{"formula": "half-Heusler ZrNiBi", "xc": "PBEsol, quasi-harmonic to first order", "DFT-PBEsol average linear TEC in the range 300–1000 K [ppm/K]": 12.7, "average linear thermal expansion coefficient at 300 K (PBEsol) [ppm/K]": 12.1, "mode-averaged Grüneisen parameter at 300 K calculated with the PBEsol functional": 2.03}